hybrid DFT (HSE06) predicts that trigonal BaBe2CdB2O6F2 (space group P-3) has a ΔHf of -2.82 eV/atom.